Simulation summary

| crystal | case | functional | remark | result |
|---|---|---|---|---|
| Si3Ge:Ga (P-4m2, [Ga] = 7.5×10²⁰ cm⁻³, 6.25% of Ge sites) | ordered alloy, periodic array of neutral dopants, at the undoped r2SCAN lattice, no spin-orbit coupling | TASK on r²SCAN geometries | not checked against measurements | host-core-aligned shift of the valence band maximum (VBM) with doping 0.118 eV; retained spectral weight at the valence band maximum (VBM) 97 %; proportion of the VBM wavefunction residing on Ga 3.9 %; E_C(doped) − E_C(undoped) with the host cores aligned 0.075 eV; Bloch spectral weight of the CB edge 98 %; Ga contribution to the conduction band minimum 2.0 % |
| heavily antimony-doped germanium (Fd-3m, 3.12% of sites substituted, 1.4×10²¹ cm⁻³) | periodic array of neutral dopants, at the undoped r2SCAN lattice, no spin-orbit coupling, conduction band edge taken at L | TASK on r²SCAN geometries | not checked against measurements | host-core-aligned shift of the valence band maximum (VBM) with doping -0.103 eV; retained spectral weight at the valence band maximum (VBM) 99 %; proportion of the VBM wavefunction residing on Sb 4.4 %; E_C(doped) − E_C(undoped) with the host cores aligned -0.110 eV; Bloch spectral weight of the CB edge 99 %; Sb contribution to the conduction band minimum 4.2 % |
| Si3Ge:Ga (P-4m2, [Ga] = 3.8×10²⁰ cm⁻³, 3.12% of Ge sites) | ordered alloy, periodic array of neutral dopants, at the undoped r2SCAN lattice, no spin-orbit coupling | TASK on r²SCAN geometries | not checked against measurements | host-core-aligned shift of the valence band maximum (VBM) with doping 0.077 eV; retained spectral weight at the valence band maximum (VBM) 96 %; proportion of the VBM wavefunction residing on Ga 3.1 %; E_C(doped) − E_C(undoped) with the host cores aligned 0.037 eV; Bloch spectral weight of the CB edge 99 %; Ga contribution to the conduction band minimum 0.8 % |
| P63mc GaN containing 2.7×10²¹ cm⁻³ of Ge_Ga substitutional defects (6.25% of Ga sites) | periodic array of neutral dopants, at the undoped r2SCAN lattice, no spin-orbit coupling | DFT-r2SCAN | not checked against measurements | host-core-aligned shift of the valence band maximum (VBM) with doping -0.075 eV; retained spectral weight at the valence band maximum (VBM) 92 %; proportion of the VBM wavefunction residing on Ge 0.3 %; E_C(doped) − E_C(undoped) with the host cores aligned -0.265 eV; Bloch spectral weight of the CB edge 95 %; Ge contribution to the conduction band minimum 6.9 % |